Relaxed structures from a DFT study of Y substituting for Hf at the (011) twin boundary in monoclinic HfO2

They can include metastable forms and reference structures, such as a clean host or a free molecule. Learned potentials proposed many of the starting structures, and made any amorphous part.

A periodic cell (Hf107O216Y, charge -1), relaxed in r2SCAN:
324
Lattice="9.3556 -7.3571 0 5.9847 7.3571 0 -0.0218 0.1695 32.8333" pbc="T T T"
O 9.645 -6.724 0.215
O 5.402 0.634 0.205
O 10.52 0.634 0.221
O 5.934 -1.961 1.095
O 11.056 -1.961 1.091
O 6.811 5.394 1.101
O 8.319 -2.894 1.444
O 3.027 0.923 1.426
O 8.142 0.932 1.427
O 13.256 0.938 1.428
O 4.081 4.454 1.448
O 9.187 4.456 1.447
Hf 9.004 -5.004 1.49
Hf 4.762 2.34 1.492
Hf 9.871 2.349 1.491
Hf 4.31 -0.883 1.658
Hf 9.436 -0.883 1.66
Hf 14.546 -0.876 1.664
O 10.751 -4.439 2.295
O 6.505 2.92 2.3
O 11.617 2.92 2.289
O 9.544 -6.738 2.689
O 5.316 0.603 2.679
O 10.41 0.616 2.696
Hf 6.764 -2.79 2.966
Hf 11.901 -2.799 2.96
Hf 7.644 4.567 2.969
O 2.691 -0.875 3.194
O 7.815 -0.87 3.195
O 12.926 -0.866 3.185
O 7.912 -4.646 3.349
O 3.672 2.669 3.345
Hf 2.055 1.159 3.361
Hf 7.176 1.162 3.356
Hf 12.277 1.162 3.354
O 8.784 2.706 3.361
O 4.98 -1.917 3.461
O 10.117 -1.919 3.453
O 5.875 5.448 3.463
O 10.346 -5.416 4.916
O 12.6 -2.769 4.922
O 6.104 1.924 4.909
O 11.229 1.976 4.907
O 7.323 -2.735 4.973
O 8.282 4.615 4.994
Hf 3.899 -1.244 5.069
Hf 9.015 -1.235 5.055
Hf 14.126 -1.239 5.072
O 3.236 0.777 5.138
O 8.34 0.809 5.147
O 13.451 0.797 5.123
Hf 8.529 -4.601 5.413
Hf 4.323 2.739 5.426
Hf 9.429 2.757 5.431
O 10.73 -0.565 5.893
O 6.533 6.695 5.947
O 9.558 -2.991 6.002
O 5.636 -0.646 5.97
O 4.568 -2.997 6.061
O 5.457 4.347 6.057
Hf 1.671 0.922 6.675
Hf 6.792 0.922 6.675
Hf 11.895 0.916 6.657
O 6.984 -4.498 6.922
Y 11.46 -2.486 6.92
Hf 6.354 -2.448 6.926
O 2.808 2.743 6.922
O 7.862 2.866 6.923
Hf 7.219 4.908 6.935
O 2.808 -0.961 7.049
O 7.909 -0.954 7.049
O 13.109 -0.883 7.036
O 9.259 -5.551 7.222
O 5.067 1.816 7.247
O 10.131 1.816 7.234
O 5.213 -1.804 8.516
O 6.092 5.556 8.518
O 10.314 -1.74 8.62
O 2.301 0.948 8.718
O 7.428 0.973 8.708
O 12.516 0.974 8.714
Hf 8.117 -4.913 8.796
O 7.479 -2.863 8.82
Hf 3.882 2.443 8.807
Hf 8.996 2.451 8.809
O 8.359 4.496 8.825
O 12.644 -2.878 8.899
Hf 3.45 -0.925 9.074
Hf 8.562 -0.926 9.086
Hf 13.665 -0.928 9.06
O 9.891 -4.353 9.683
O 5.649 3.007 9.712
O 10.758 3.013 9.706
O 8.821 -6.703 9.766
O 4.589 0.648 9.775
O 9.679 0.67 9.811
Hf 5.92 -2.753 10.311
Hf 11.017 -2.748 10.314
Hf 6.787 4.605 10.312
O 1.883 -0.798 10.597
O 6.981 -0.793 10.602
O 12.113 -0.788 10.604
O 7.062 -4.614 10.748
Hf 1.21 1.237 10.667
Hf 6.332 1.244 10.671
Hf 11.442 1.241 10.67
O 4.128 -1.93 10.831
O 2.805 2.719 10.758
O 7.932 2.745 10.754
O 5.021 5.447 10.841
O 9.206 -1.962 10.863
O 9.47 -5.438 12.27
O 5.225 1.908 12.273
O 10.346 1.92 12.28
O 6.549 -2.704 12.383
O 11.67 -2.7 12.381
Hf 3.051 -1.164 12.384
Hf 8.157 -1.161 12.392
Hf 13.283 -1.161 12.379
O 7.427 4.655 12.382
O 2.407 0.865 12.547
O 7.525 0.875 12.543
O 12.642 0.876 12.543
Hf 7.692 -4.562 12.769
Hf 3.445 2.789 12.765
Hf 8.565 2.792 12.77
O 4.916 -0.616 13.056
O 10.03 -0.612 13.052
O 5.79 6.747 13.061
O 4.592 4.433 13.432
O 9.702 4.435 13.44
O 8.824 -2.919 13.46
Hf 0.794 0.881 14.08
Hf 5.903 0.881 14.079
Hf 11.02 0.882 14.077
Hf 10.576 -2.347 14.246
O 6.146 -4.457 14.292
O 11.259 -4.457 14.286
Hf 5.458 -2.348 14.254
O 2.082 -0.936 14.313
O 7.189 -0.93 14.316
O 12.311 -0.931 14.309
O 7.016 2.899 14.289
Hf 6.33 5.009 14.251
O 8.524 -5.396 14.635
O 4.28 1.963 14.634
O 9.395 1.961 14.637
O 4.819 -0.626 15.528
O 9.934 -0.634 15.525
O 5.693 6.725 15.532
Hf 7.398 -4.605 16.063
O 6.571 -2.692 16.065
O 11.682 -2.692 16.063
Hf 2.944 -1.055 16.128
Hf 8.058 -1.057 16.129
Hf 13.169 -1.053 16.126
Hf 8.265 2.748 16.064
Hf 3.153 2.752 16.063
O 7.443 4.662 16.066
O 1.938 0.949 16.166
O 7.052 0.949 16.17
O 12.166 0.948 16.169
O 3.944 -2.925 16.322
O 9.051 -2.929 16.336
O 4.812 4.429 16.323
O 8.529 -5.432 17.545
O 4.287 1.926 17.544
O 9.401 1.927 17.544
Hf 5.356 -2.547 17.815
Hf 10.469 -2.547 17.817
Hf 6.226 4.81 17.813
O 1.79 -1.042 17.897
O 6.904 -1.042 17.899
O 12.018 -1.042 17.898
O 6.139 -4.51 17.955
O 11.252 -4.511 17.954
O 7.009 2.846 17.955
Hf 0.808 0.861 18.052
Hf 5.921 0.861 18.052
Hf 11.036 0.862 18.053
O 4.417 -0.719 18.29
O 9.531 -0.719 18.29
O 14.645 -0.719 18.292
O 8.909 -3.105 19.068
O 4.665 4.253 19.061
O 9.778 4.253 19.061
Hf 7.688 -4.669 19.404
Hf 3.445 2.688 19.403
Hf 8.558 2.688 19.404
O 2.332 0.793 19.614
O 7.445 0.793 19.614
O 12.558 0.793 19.615
Hf 2.959 -1.259 19.718
Hf 8.073 -1.259 19.719
Hf 13.187 -1.259 19.719
O 6.517 -2.702 19.825
O 11.631 -2.702 19.825
O 7.388 4.655 19.825
O 9.317 -5.834 19.92
O 5.075 1.523 19.92
O 10.189 1.524 19.92
O 4.259 -1.6 21.246
O 9.374 -1.598 21.247
O 5.13 5.757 21.246
O 7.013 -4.67 21.418
O 2.771 2.687 21.418
O 7.885 2.688 21.418
Hf 1.199 1.233 21.502
Hf 6.313 1.233 21.502
Hf 11.426 1.233 21.502
O 1.874 -0.782 21.611
O 6.988 -0.782 21.611
O 12.101 -0.782 21.611
Hf 5.873 -2.74 21.826
Hf 10.986 -2.74 21.826
Hf 6.744 4.617 21.826
O 9.746 -4.289 22.227
O 5.504 3.068 22.227
O 10.618 3.068 22.227
O 8.915 -6.663 22.628
O 4.673 0.694 22.628
O 9.787 0.695 22.629
Hf 3.443 -0.852 23.066
Hf 8.556 -0.851 23.066
Hf 13.67 -0.852 23.066
O 7.447 -2.812 23.284
O 12.56 -2.812 23.284
O 8.319 4.545 23.284
Hf 8.113 -4.838 23.37
Hf 3.871 2.519 23.37
Hf 8.984 2.519 23.37
O 2.311 1.061 23.478
O 7.424 1.061 23.478
O 12.538 1.061 23.478
O 5.08 -1.956 23.648
O 10.193 -1.957 23.649
O 5.951 5.401 23.649
O 9.361 -5.232 24.919
O 5.119 2.125 24.919
O 10.233 2.125 24.919
O 2.774 -0.892 25.089
O 7.888 -0.892 25.089
O 13.001 -0.892 25.089
Hf 6.328 -2.35 25.2
Hf 11.442 -2.35 25.2
Hf 7.2 5.007 25.2
O 6.994 -4.377 25.284
O 2.752 2.981 25.284
O 7.866 2.981 25.283
Hf 1.643 1.02 25.504
Hf 6.756 1.02 25.503
Hf 11.87 1.02 25.503
O 5.525 -0.526 25.939
O 10.639 -0.526 25.938
O 6.396 6.831 25.939
O 4.695 -2.899 26.34
O 9.808 -2.9 26.34
O 5.566 4.458 26.341
Hf 8.568 -4.448 26.744
Hf 4.326 2.909 26.744
Hf 9.44 2.909 26.743
O 3.211 0.951 26.957
O 8.325 0.951 26.956
O 13.438 0.951 26.957
O 7.428 -2.518 27.149
O 12.541 -2.518 27.149
Hf 3.886 -1.064 27.068
Hf 9 -1.064 27.067
Hf 14.114 -1.064 27.068
O 8.299 4.84 27.149
O 10.182 -5.59 27.321
O 5.94 1.768 27.32
O 11.053 1.766 27.321
O 5.124 -1.355 28.647
O 10.239 -1.354 28.646
O 5.996 6.004 28.648
O 7.924 -4.486 28.742
O 3.682 2.871 28.743
O 8.795 2.871 28.742
Hf 2.126 1.428 28.852
Hf 7.239 1.428 28.85
Hf 12.353 1.428 28.852
O 2.754 -0.624 28.954
O 7.868 -0.624 28.953
O 12.981 -0.624 28.955
Hf 6.754 -2.519 29.165
Hf 11.868 -2.52 29.166
Hf 7.625 4.838 29.165
O 5.532 -4.083 29.5
O 10.646 -4.084 29.502
O 6.403 3.274 29.502
O 0.667 0.888 30.279
O 5.78 0.888 30.275
O 10.895 0.888 30.279
Hf 4.277 -0.692 30.517
Hf 9.392 -0.693 30.515
Hf 14.504 -0.691 30.517
O 8.303 -2.677 30.613
O 4.062 4.678 30.614
O 9.173 4.678 30.613
O 3.295 1.212 30.672
O 8.409 1.213 30.67
O 13.522 1.214 30.672
Hf 9.087 -4.64 30.756
Hf 4.846 2.715 30.758
Hf 9.958 2.717 30.754
O 5.913 -1.756 31.022
O 11.027 -1.758 31.021
O 6.784 5.601 31.023
O 10.506 -4.26 32.237
O 6.268 3.099 32.236
O 11.378 3.098 32.234
O 3.148 -0.781 32.398
O 8.263 -0.776 32.397
O 13.377 -0.777 32.401
Hf 2.144 1.224 32.445
Hf 7.26 1.223 32.444
Hf 12.372 1.228 32.446
O 7.875 -4.492 32.507
Hf 7.047 -2.579 32.506
Hf 12.164 -2.581 32.503
O 3.633 2.861 32.509
O 8.748 2.861 32.506
Hf 7.914 4.773 32.505

A periodic cell (Hf107O216Y, charge -1), relaxed in r2SCAN:
324
Lattice="9.3556 -7.3571 0 5.9847 7.3571 0 -0.0218 0.1695 32.8333" pbc="T T T"
O 9.643 -6.725 0.205
O 5.403 0.634 0.213
O 10.517 0.627 0.21
O 5.942 -1.961 1.101
O 11.057 -1.962 1.103
O 6.812 5.396 1.103
O 8.32 -2.899 1.449
O 3.025 0.931 1.429
O 8.148 0.93 1.422
O 13.255 0.937 1.425
O 9.19 4.457 1.446
Hf 9.006 -5.008 1.486
Hf 4.76 2.347 1.492
Hf 9.879 2.349 1.484
O 4.077 4.457 1.451
Hf 4.316 -0.882 1.661
Hf 9.434 -0.881 1.659
Hf 14.542 -0.88 1.657
O 10.745 -4.433 2.305
O 6.513 2.919 2.278
O 11.619 2.923 2.298
O 9.547 -6.746 2.676
O 5.307 0.612 2.686
O 10.421 0.616 2.682
Hf 6.772 -2.792 2.967
Hf 11.891 -2.789 2.972
Hf 7.644 4.563 2.969
O 2.695 -0.876 3.195
O 7.812 -0.875 3.195
O 12.929 -0.865 3.191
Hf 7.179 1.161 3.346
O 7.91 -4.655 3.356
Hf 2.054 1.161 3.359
Hf 12.285 1.165 3.354
O 3.667 2.701 3.357
O 8.787 2.705 3.355
O 4.99 -1.92 3.458
O 10.112 -1.908 3.465
O 5.867 5.439 3.467
O 10.315 -5.447 4.897
O 11.208 1.93 4.907
O 6.13 1.962 4.875
O 7.404 -2.745 4.984
O 12.531 -2.718 4.979
O 8.274 4.614 4.99
Hf 3.894 -1.241 5.068
Hf 9.004 -1.244 5.066
Hf 14.126 -1.237 5.071
O 3.223 0.788 5.134
O 8.356 0.793 5.135
O 13.454 0.799 5.141
Hf 8.55 -4.605 5.426
Hf 4.32 2.749 5.424
Hf 9.417 2.753 5.427
O 5.658 -0.67 5.927
O 4.578 -3.013 6.031
O 9.687 -3.007 6.025
O 10.747 -0.648 5.962
O 6.515 6.704 5.972
O 5.446 4.353 6.054
Hf 1.671 0.928 6.678
Hf 6.775 0.927 6.651
Hf 11.887 0.925 6.664
O 2.692 2.878 6.839
O 6.978 -4.496 6.913
Hf 6.341 -2.451 6.929
Hf 11.455 -2.443 6.93
O 7.857 2.864 6.918
Hf 7.22 4.913 6.941
O 2.821 -0.973 7.024
O 7.908 -0.973 7.03
O 13.035 -0.947 7.02
O 5.022 1.741 7.118
O 9.245 -5.556 7.22
O 10.123 1.804 7.222
O 5.205 -1.816 8.504
O 10.269 -1.816 8.491
O 6.078 5.551 8.516
O 2.227 0.883 8.702
O 7.427 0.955 8.688
O 12.529 0.961 8.689
Hf 8.118 -4.908 8.803
O 7.474 -2.866 8.815
O 12.528 -2.743 8.816
Hf 8.983 2.448 8.812
Y 3.877 2.486 8.817
O 8.352 4.499 8.816
Hf 3.442 -0.916 9.08
Hf 8.544 -0.922 9.063
Hf 13.666 -0.922 9.063
O 9.88 -4.347 9.681
O 5.778 2.991 9.736
O 10.768 2.997 9.677
O 8.804 -6.695 9.791
O 4.606 0.566 9.845
O 9.7 0.646 9.767
Hf 5.907 -2.756 10.306
Hf 11.013 -2.739 10.311
Hf 6.807 4.601 10.324
O 1.885 -0.797 10.614
O 6.996 -0.809 10.59
O 12.1 -0.777 10.6
O 7.055 -4.615 10.744
Hf 1.211 1.239 10.665
Hf 6.322 1.235 10.683
Hf 11.438 1.244 10.668
O 4.107 -1.976 10.831
O 9.233 -1.924 10.829
O 8.013 2.736 10.765
O 2.736 2.769 10.816
O 4.99 5.417 10.822
O 9.462 -5.448 12.275
O 5.219 1.919 12.285
O 10.357 1.917 12.277
O 6.553 -2.706 12.377
O 11.664 -2.669 12.393
Hf 3.059 -1.162 12.384
Hf 8.16 -1.162 12.382
Hf 13.281 -1.159 12.377
O 7.424 4.646 12.389
O 7.521 0.87 12.543
O 12.645 0.875 12.543
O 2.41 0.866 12.553
Hf 7.692 -4.567 12.768
Hf 3.435 2.799 12.778
Hf 8.573 2.791 12.772
O 4.926 -0.616 13.042
O 5.793 6.738 13.049
O 10.021 -0.603 13.059
O 8.831 -2.92 13.437
O 4.585 4.439 13.442
O 9.704 4.437 13.449
Hf 0.79 0.876 14.073
Hf 5.9 0.884 14.078
Hf 11.026 0.883 14.08
Hf 5.465 -2.349 14.247
Hf 10.575 -2.34 14.246
Hf 6.332 5.004 14.248
O 6.149 -4.456 14.291
O 11.256 -4.454 14.29
O 2.081 -0.938 14.31
O 7.195 -0.932 14.311
O 12.31 -0.923 14.312
O 7.018 2.894 14.293
O 8.525 -5.393 14.637
O 4.28 1.961 14.647
O 9.402 1.961 14.642
O 4.817 -0.633 15.517
O 9.934 -0.634 15.533
O 5.691 6.725 15.523
Hf 7.4 -4.603 16.066
O 6.567 -2.691 16.065
O 11.682 -2.691 16.062
Hf 2.943 -1.058 16.125
Hf 8.055 -1.054 16.128
Hf 13.171 -1.054 16.126
Hf 8.268 2.749 16.065
Hf 3.151 2.751 16.068
O 7.439 4.662 16.065
O 1.938 0.947 16.171
O 7.052 0.946 16.174
O 12.167 0.951 16.173
O 3.937 -2.928 16.337
O 9.047 -2.929 16.334
O 4.809 4.43 16.333
O 8.531 -5.431 17.548
O 4.288 1.928 17.549
O 9.401 1.926 17.549
Hf 5.356 -2.548 17.817
Hf 10.468 -2.545 17.813
Hf 6.227 4.809 17.815
O 1.792 -1.044 17.899
O 6.906 -1.043 17.901
O 12.02 -1.043 17.899
O 6.141 -4.509 17.958
O 11.252 -4.508 17.957
O 7.011 2.847 17.958
Hf 0.81 0.861 18.053
Hf 5.923 0.862 18.056
Hf 11.037 0.862 18.054
O 4.42 -0.718 18.291
O 9.534 -0.718 18.296
O 14.647 -0.719 18.292
O 8.911 -3.104 19.069
O 4.669 4.253 19.069
O 9.783 4.253 19.07
Hf 7.69 -4.668 19.405
Hf 3.446 2.689 19.405
Hf 8.561 2.689 19.405
O 2.333 0.794 19.616
O 7.446 0.794 19.618
O 12.56 0.794 19.617
Hf 2.962 -1.258 19.719
Hf 8.076 -1.259 19.721
Hf 13.189 -1.259 19.719
O 6.52 -2.701 19.829
O 11.633 -2.701 19.828
O 7.391 4.656 19.829
O 9.319 -5.834 19.923
O 5.076 1.524 19.925
O 10.191 1.524 19.924
O 4.262 -1.597 21.25
O 5.133 5.76 21.25
O 9.375 -1.598 21.25
O 7.016 -4.67 21.422
O 2.773 2.688 21.421
O 7.887 2.688 21.422
Hf 1.201 1.234 21.503
Hf 6.315 1.234 21.504
Hf 11.428 1.234 21.503
O 1.876 -0.781 21.614
O 6.99 -0.781 21.615
O 12.103 -0.781 21.614
Hf 5.875 -2.739 21.828
Hf 10.989 -2.739 21.827
Hf 6.746 4.618 21.827
O 9.748 -4.288 22.23
O 5.506 3.069 22.231
O 10.62 3.069 22.231
O 8.918 -6.662 22.632
O 4.676 0.696 22.633
O 9.789 0.695 22.632
Hf 3.445 -0.85 23.067
Hf 8.559 -0.85 23.068
Hf 13.672 -0.85 23.067
O 7.449 -2.811 23.288
O 12.562 -2.811 23.287
O 8.32 4.546 23.287
Hf 8.115 -4.837 23.371
Hf 3.873 2.52 23.371
Hf 8.986 2.52 23.371
O 2.313 1.062 23.482
O 7.427 1.062 23.482
O 12.54 1.061 23.482
O 5.082 -1.956 23.652
O 10.195 -1.956 23.652
O 5.953 5.402 23.652
O 9.363 -5.231 24.922
O 5.121 2.127 24.922
O 10.234 2.126 24.922
O 2.777 -0.891 25.093
O 7.89 -0.891 25.093
O 13.004 -0.891 25.093
Hf 6.33 -2.349 25.201
Hf 11.444 -2.349 25.201
Hf 7.202 5.008 25.201
O 6.996 -4.376 25.287
O 2.754 2.982 25.287
O 7.867 2.982 25.287
Hf 1.645 1.022 25.505
Hf 6.758 1.021 25.505
Hf 11.872 1.021 25.505
O 5.528 -0.525 25.942
O 10.641 -0.525 25.943
O 6.399 6.833 25.943
O 4.697 -2.898 26.343
O 9.81 -2.898 26.344
O 5.568 4.459 26.344
Hf 8.57 -4.447 26.745
Hf 4.328 2.91 26.745
Hf 9.442 2.91 26.745
O 3.213 0.952 26.96
O 8.327 0.952 26.96
O 13.44 0.952 26.96
Hf 3.888 -1.064 27.069
Hf 9.002 -1.064 27.069
Hf 14.115 -1.064 27.069
O 7.43 -2.518 27.153
O 12.543 -2.518 27.153
O 8.301 4.84 27.153
O 10.184 -5.587 27.325
O 5.941 1.767 27.324
O 11.055 1.77 27.325
O 7.927 -4.486 28.746
O 5.126 -1.354 28.651
O 10.24 -1.354 28.651
O 3.684 2.872 28.746
O 8.798 2.872 28.746
O 5.997 6.004 28.651
Hf 2.128 1.429 28.852
Hf 7.241 1.429 28.852
Hf 12.355 1.429 28.853
O 2.756 -0.623 28.956
O 7.869 -0.624 28.956
O 12.983 -0.623 28.957
Hf 6.757 -2.518 29.168
Hf 11.87 -2.518 29.168
Hf 7.627 4.839 29.167
O 5.536 -4.083 29.51
O 10.65 -4.083 29.51
O 6.405 3.274 29.503
O 0.669 0.889 30.278
O 5.784 0.888 30.281
O 10.897 0.889 30.28
Hf 4.279 -0.692 30.518
Hf 9.393 -0.692 30.518
Hf 14.507 -0.691 30.518
O 8.306 -2.677 30.616
O 4.062 4.681 30.617
O 9.175 4.68 30.616
O 3.297 1.212 30.673
O 8.41 1.212 30.672
O 13.524 1.212 30.674
Hf 9.088 -4.641 30.758
Hf 4.845 2.717 30.754
Hf 9.958 2.717 30.756
O 5.913 -1.757 31.027
O 11.028 -1.756 31.027
O 6.786 5.602 31.026
O 10.503 -4.259 32.249
O 6.263 3.099 32.235
O 11.37 3.095 32.249
O 3.148 -0.778 32.402
O 8.262 -0.779 32.401
O 13.377 -0.779 32.405
Hf 2.145 1.223 32.445
Hf 7.256 1.227 32.442
Hf 12.371 1.225 32.443
O 7.871 -4.492 32.505
Hf 7.049 -2.578 32.507
Hf 12.161 -2.582 32.508
O 3.632 2.862 32.508
O 8.743 2.862 32.506
Hf 7.916 4.775 32.508
